Q: What does DFT-LDA give for the (110) surface of B2 AlRu [Pm-3m] (6.3 Å film)?
A: The WF is 4.97 eV.

Task: estimate the DFT (PBE) result for a rock-salt ScN(110) slab [Fm-3m, No. 225] (16.0-Å-thick slab).
Answer: surface energy per unit area 2.65 J m-2

Task: estimate the PBE0 result for a neutral Si vacancy (VSi) in HfSiC$_2$ [R3m, No. 160] (periodic cell with 28 atoms) (remark: doubtful: the moment doesn't fit the electron count, so bands are partly filled on this k-mesh).
Answer: computed largest E$_g$ near the Fermi energy 0.572 eV, computed HOMO-LUMO energy gap ΔE$_{HL}$ 0.000 eV, net spin magnetic moment per cell 1.25 μB and maximum local spin moment 0.188 μB

Q: What does r2SCAN meta-GGA give for Tl$_4$SeS$_3$ [Fmm2, No. 42]?
A: The theoretical density is 7.504 g/cc, the avg. NN distance r$_{NN}$ is 2.799 Å, the cell parameter a is 6.947 Å, the unit cell dimension b is 11.28 Å, the c is 11.21 Å and the mean nearest-neighbour (NN) distance of selenium for a coordination number of 2 is 2.686 Å.